ML PtS2 supported on Sb(0001) by r2SCAN+rVV10 → unrelaxed work of separation W_sep 0.263 J m⁻², out-of-plane spacing between the 2D layer and the electrode 3.284 angstrom, contact work function 4.131 eV, shift of the vacuum level caused by the 2D overlayer 0.608 eV